Simulation summary

With r2SCAN+rVV10, we obtain for C10H16BrCuN4S2 (space group C2/c) a carbon 2p occupation number per atom of 2.8, an occupied C 2p band center relative to the valence band maximum of -6.42 eV, a sulfur 3p occupation number per atom of 4.5, an occupied S 3p band center relative to the valence band maximum of -2.81 eV, a bromine 4p occupation number per atom of 5.7 and an occupied Br 4p band center relative to the valence band maximum of -2.06 eV.

With r2SCAN, we obtain for FeCoIrGa (space group F-43m) a gallium 4s occupation number per atom of 1.2, a mean energy of the filled gallium 4s states measured from the Fermi level of -8.07 eV, a gallium 4p occupation number per atom of 2.6 and a mean energy of the filled gallium 4p states measured from the Fermi level of -4.50 eV.

Calculations on C14H15BrO (space group P2_1) with r2SCAN+rVV10 yield a bromine 4p occupation number per atom of 5.0 and an occupied Br 4p band center relative to the valence band maximum of -2.14 eV.

With r2SCAN, we obtain for Ca3IrSi3 (space group Cmcm) an iridium 5d occupation number per atom of 8.3, a mean energy of the filled iridium 5d states measured from the Fermi level of -2.73 eV, a silicon 3p occupation number per atom of 3.5 and a mean energy of the filled silicon 3p states measured from the Fermi level of -2.72 eV.